Compound	Symmetry	System	Method	Remark	Surface energy [J/m²]
Ti3Ta5Ir8Cu3Si8(102) surface	Amm2	-	DFT (r2SCAN)	may be polar	2.01
Cs	Im-3m	(111) surface	r2SCAN+rVV10	-	0.11
Ti2FePd(110) surface	Fm-3m	-	DFT (r2SCAN)	-	1.79
K2C2O4	Pbam	(201) surface	r2SCAN+rVV10	-	0.36
Pb12HgZr11O36(1-21) surface	P1	-	DFT (r2SCAN)	may be polar	0.78
PdZr2N3(10-3) surface	P21/m	-	DFT (r2SCAN)	-	1.49
Ni3Ru2Al6(001) surface	Immm	non-spin-polarized	DFT (r2SCAN)	-	2.06
Na7Mg8CdOF23	Pm	(10-1) surface	DFT (r2SCAN)	-	0.70